{"compound": "Sr2Mn2O5", "space_group": "Pbam, orthorhombic", "method": "DFT-r2SCAN", "shear modulus G [GPa]": 84, "elastic modulus (E) [GPa]": 206}
{"compound": "Mg3Te2Se", "space_group": "Cc, monoclinic", "method": "DFT-r2SCAN", "shear modulus G [GPa]": 15, "elastic modulus (E) [GPa]": 40}
{"compound": "TaNiH3", "space_group": "Cmcm, orthorhombic", "method": "DFT-r2SCAN", "shear modulus G [GPa]": 66, "elastic modulus (E) [GPa]": 178}
{"compound": "Hf3ZnO", "space_group": "Cmcm", "method": "DFT-r2SCAN", "shear modulus G [GPa]": 89, "elastic modulus (E) [GPa]": 226}